Computed values

compound & case & theory & remark & lower limit of log10 of the uptake-rate ratio Cu(111)/HfO$_2$ at 150 °C & lower limit of log10 of the uptake-rate ratio Cu(111)/HfO$_2$ at 250 °C & upper bound of log_10(r_Cu(111)/r_HfO$_2$), r = uptake rate, at 150 °C & upper bound of log_10(r_Cu(111)/r_HfO$_2$), r = uptake rate, at 250 °C \\
\hline
bare copper(111) versus amorphous HfO$_2$, OH coverage 6.7 nm⁻² & initial uptake of trichloro(cyclopentadienyl)hafnium after the inhibitor (dimethylamino)trimethylsilane (100 Pa; a layer with a one-molecule gap in each cell wherever it stays), 10 Pa precursor partial pressure & transition-state theory on optB88-vdW//r2SCAN+rVV10 (no better than guessing on published processes) & r2SCAN+rVV10 missed its lab check on sticking probabilities; first steps on ideal surfaces, not a film's selectivity; one patch of a glass that a learned potential made; the limits are for a further step that takes 1 s or no time; this approach missed its lab check on selectivity; uptake on HfO2 is rough & -8.9 & -7.3 & 2.4 & 3.0 \\